r²SCAN predicts that Al3 Ga1 P4 in P-43m, no. 215 has a static ε_r of 10.0.